We ran DFT-r2SCAN on a neutral V_{Zr} center (8-fold site) in CSn3Zr5 (P63/mcm, no. 193) (supercell size: 36 atoms) and found that its average outward displacement of the defect's nearest neighbors is -0.080 angstrom and its greatest distance moved by any host atom is 0.093 angstrom.
When a neutral V_{Fe} center in Al2Fe (Fd-3m, no. 227) (supercell size: 24 atoms) is calculated with DFT-r2SCAN, the average outward displacement of the defect's nearest neighbors is -0.010 angstrom and the greatest distance moved by any host atom is 0.165 angstrom.
We ran DFT-PBEsol on a neutral Ga_{Hf} center in Ga6HfZn (P4/mmm, no. 123) (supercell size: 32 atoms) and found that its average outward displacement of the defect's nearest neighbors is 0.006 angstrom and its greatest distance moved by any host atom is 0.315 angstrom.
We ran DFT-r2SCAN on a neutral V_{Al} center (site 2 of 4) in AgAl7 (R-3m, no. 166) (supercell size: 32 atoms) and found that its average outward displacement of the defect's nearest neighbors is -0.028 angstrom and its greatest distance moved by any host atom is 0.071 angstrom.